Calculated properties

ωB97M-V/SMD//B3LYP-D4 predicts that the cleavage of the Ge–Si bond by aqueous HF2⁻ in the GeH3-SiH3 cluster model of SiGe (3 further explicit waters, etchant at 1 mol/L, direct path with no adduct) (remark: this method missed its lab check; the change with temperature is unreliable; ωB97M-V's barriers for Ge and SiGe are far above those from measured etch rates) has a Gibbs free energy barrier at 80 °C (largest rise from the reactants or any preceding minimum) of 169.9 kJ mol⁻¹ and a per-bond log10 TST rate (rate in s⁻¹) for 1 M etchant at T = 80 °C of -12.3.
ωB97M-V/SMD//B3LYP-D4 predicts that the aqueous-phase reaction of F⁻ with Ge(GeH3)2(SiH3)-H (SiGe cluster model) that breaks the Ge-H bond (3 further explicit waters, etchant at 1 mol/L, direct path with no adduct) (remark: this method missed its lab check; the change with temperature is unreliable; ωB97M-V's barriers for Ge and SiGe are far above those from measured etch rates) has a Gibbs free energy barrier at 80 °C (largest rise from the reactants or any preceding minimum) of 186.8 kJ mol⁻¹ and a per-bond log10 TST rate (rate in s⁻¹) for 1 M etchant at T = 80 °C of -14.8.